Calculated properties

We ran LAK on r²SCAN geometries on an In atom (bonded to 4 O; to 5 O without the defect; 2.42 Å from the defect) at an O vacancy holding two H (charge +2; as one H on metal and a hydroxyl; the missing O was bonded to 2 In and 1 Ga; nearest metals Ga at 1.8 Å, In at 2.3 Å, In at 2.4 Å, Zn at 3.4 Å and Zn at 3.7 Å) in non-crystalline In–Ga–Zn oxide with [In]:[Ga]:[Zn] = 5:1:6 (remark: such values missed their lab check, which had only other elements; a learned potential made the glass) and found that its quadrupole coupling C_Q of ¹¹⁵In is -271 MHz.

We ran rev-vdW-DF2 on a vertically stacked bilayer of PtSSe over PtS$_2$ (PtSSe ordered Se-Pt-S from below) in AbC AbC stacking (stacking order: bottom → top, anions: uppercase, in-plane lattices: strained to match) (remark: not checked against measurements; sensitive to the choice of valence shells) and found that its interlayer spacing between the facing atomic planes is 2.676 Å.